DFT results

## BaSrNiSbO6 (F-43m), +2% biaxial strain in the (001) plane
SCAN results
N(E) within ~0.2 eV of EF: 0.172 states/eV per atom

## WPt₅ (P4/mmm)
vdW-DF3-opt1 results
N(E) within ~0.2 eV of EF: 1.216 states/eV per atom

## La₂Sc₄Bi₂S (Cm)
r²SCAN+D3(BJ) results
N(E) within ~0.2 eV of EF: 0.901 states/eV per atom

## TiMoS₂Se₂ (P3m1)
LDA results
N(E) within ~0.2 eV of EF: 0.286 states/eV per atom

## UCo₅Si₃ (P4/mmm), +0.75% biaxial strain parallel to (001)
r²SCAN results
remark: doubtful: the cell isn't fully relaxed
N(E) within ~0.2 eV of EF: 0.480 states/eV per atom
spin polarisation in the vicinity of the Fermi level: -2.70 %
highest spin moment of any atom: 2.162 μB
elastic strain energy: 3.740 meV per atom
half-trace of the in-plane stress tensor (compression negative): 1.442 GPa

## Cr₃Rh₄ (I4/mmm), +1.5% biaxial strain parallel to (001)
GGA-PBEsol results
N(E) within ~0.2 eV of EF: 1.051 states/eV per atom
half-trace of the in-plane stress tensor (compression negative): 6.005 GPa

## Ti4CrFe3 (P4/mmm)
MVS results
N(E) within ~0.2 eV of EF: 0.573 states/eV per atom

## TiTaNb (P3m1)
GGA-PBEsol results
N(E) within ~0.2 eV of EF: 1.487 states/eV per atom
Fermi-surface average of vF: 2.881 10⁵ m/s
Hill shear modulus: 49.47 GPa
VRH Young's modulus: 135.1 GPa
elastic constant C11: 230.3 GPa
elastic constant C12: 147.1 GPa

## AlRuNi2C (P4/mmm)
WC results
N(E) within ~0.2 eV of EF: 0.501 states/eV per atom

## Pt3Ni (P4/mmm)
r²SCAN results
N(E) within ~0.2 eV of EF: 0.806 states/eV per atom
Fermi-surface average of vF: 4.920 10⁵ m/s
spin polarisation in the vicinity of the Fermi level: -27.39 %
highest spin moment of any atom: 1.060 μB

## VFe5Al4 (P4/mmm)
r²SCAN results
N(E) within ~0.2 eV of EF: 0.498 states/eV per atom
spin polarisation in the vicinity of the Fermi level: -21.97 %
highest spin moment of any atom: 2.454 μB
mL (most magnetic element): 0.021 μB

## MnAg3 (Pm-3m)
HSE06 results
remark: not the ground state
N(E) within ~0.2 eV of EF: 0.280 states/eV per atom
spin polarisation in the vicinity of the Fermi level: -18.06 %
highest spin moment of any atom: 4.510 μB